Simulation summary

| compound | space group | case | theory | remark | result |
|---|---|---|---|---|---|
| NiMnN2 | I-42d | substitutional magnesium on the nickel site, 1 out of 8 | GGA-PBEsol | - | ΔE_sub -1.21 eV |
| (0 1 0)-oriented Sr2ZnNBi surface | P2_1/m | 6.3 Å slab | HSE | doubtful | VBM depth below vacuum 3.92 eV |
| Ac2MgO4 | I4/mmm | neutral vacant actinium site, 35-site supercell | MS2 | - | total spin magnetic moment of the cell 2.986 μ_B; max. atomic spin moment ms 0.298 μ_B |
| MoNbHf4C6 | Amm2 | - | r²SCAN | - | V/N 11.8 Å³/atom |
| Cd2Sn4Te3S3 | Amm2 | - | OFR2 | doubtful: it includes the strain energy of another functional's geometry | ΔH_mix relative to Sn2CdS3 (I4/mmm) and Sn2CdTe3 (I4/mmm) 61.47 meV per atom |
| AlTaTi6C4 | P-6m2 | neutral vacant titanium site (site 3 of 3), 48-site supercell | GGA-PBEsol | - | N(E) within ~0.4 eV of EF 0.491 states/eV per atom |
| PdPtSb2 | P-3m1 | Sn substituting for Sb, 1 in 18 | mBEEF | - | N(E) within ~0.4 eV of EF 0.491 states/eV per atom |
| VNbS5 | P2_1/m | nanosheet, 2 ML | r2SCAN+D3(BJ)-ATM | - | vacuum work function 4.93 eV |